{"formula": "GaN/Si₃N₄ heterostructure formed on the polar surfaces of GaN", "case": "Ga atom (bonded to 3 N at 1.98 to 2.01 Å and 1 Si at 2.52 Å; 0.0 Å from the defect's centre; 0.5 Å into the GaN from the interface at the Ga face (0001) of GaN) at a Ga dangling bond (backed by three N) (charge -1; 0.5 Å into the GaN from the interface at the Ga face (0001) of GaN) in a stack", "xc": "HSE06", "remark": "one small model of the interface; the defect has rebonded away from its first site", "net charge on Ga from ground-state IAO population analysis [e]": 0.56}
{"formula": "SiO2 on the polar faces of GaN", "case": "Ga atom (bonded to 4 N at 1.84 to 1.97 Å; 1.8 Å from the defect's centre; 1.5 Å into the GaN from the interface at the N face (000-1) of GaN) at an N dangling bond (backed by three Ga) (charge -1; 1.0 Å into the GaN from the interface at the N face (000-1) of GaN) in a stack", "xc": "HSE06", "remark": "one small model of the interface", "net charge on Ga from ground-state IAO population analysis [e]": 0.85}
{"formula": "amorphous Al₂O₃/amorphous InGaZnO₄ heterostructure", "case": "Ga atom (bonded to 4 O at 1.76 to 1.92 Å; 5.9 Å from the defect's centre; 2.2 Å into the amorphous InGaZnO4 from the interface) at C on O's site with added H (charge +4; spin moment 1 μB; 0.4 Å into the amorphous InGaZnO4 from the interface) in a stack", "xc": "HSE06", "remark": "one small model of the interface; includes a wider rearrangement of the stack; atoms move off their sites; a lower structure may be missing", "net charge on Ga from ground-state IAO population analysis [e]": 1.01}
{"formula": "coherent epitaxial film of Al₀.₂₅Ga₀.₇₅N on the (0001) surface of GaN", "case": "Ga atom (bonded to 4 N at 1.89 to 2.34 Å and 1 H at 1.94 Å; bonded to the added H; 3.4 Å into the Al0.25Ga0.75N from the interface at the Ga face (0001) of GaN) at interstitial H (charge +1; 5.4 Å into the Al0.25Ga0.75N from the interface at the Ga face (0001) of GaN) in a stack", "xc": "HSE06", "remark": "one small model of the interface; the alloy is an ordered stand-in", "net charge on Ga from ground-state IAO population analysis [e]": 0.85}
{"formula": "Al₂O₃-on-In₀.₅Ga₀.₅As heterostructure with (110) substrate orientation", "case": "Ga atom (bonded to 4 As at 2.48 to 2.49 Å; 9.1 Å into the In0.5Ga0.5As from the interface) in a stack", "xc": "HSE06", "remark": "one small model of the interface; the alloy is an ordered stand-in", "net charge on Ga from ground-state IAO population analysis [e]": 0.10}
{"formula": "Al₂O₃ film on the Ga-terminated GaAs(001) substrate", "case": "Ga atom (bonded to 2 O at 1.85 to 1.95 Å and 2 As at 2.46 to 2.48 Å; 0.5 Å into the GaAs from the interface) in a stack", "xc": "HSE06", "remark": "one small model of the interface", "net charge on Ga from ground-state IAO population analysis [e]": 0.68}
{"formula": "Al₂O₃-on-Al₀.₂₅Ga₀.₇₅N heterostructure with (0001) substrate orientation", "case": "Ga atom (bonded to 4 N at 1.95 to 1.96 Å; 6.0 Å into the Al0.25Ga0.75N from the interface at the Ga face (0001) of Al0.25Ga0.75N) in a stack", "xc": "HSE06", "remark": "one small model of the interface; the glass has partly ordered", "net charge on Ga from ground-state IAO population analysis [e]": 0.85}
{"formula": "a-SiO₂ on (010)-oriented β-Ga₂O₃", "case": "Ga atom (bonded to 4 O at 1.83 to 1.88 Å; 5.3 Å into the β-Ga2O3 from the interface) in a stack", "xc": "HSE06", "remark": "one small model of the interface", "net charge on Ga from ground-state IAO population analysis [e]": 1.15}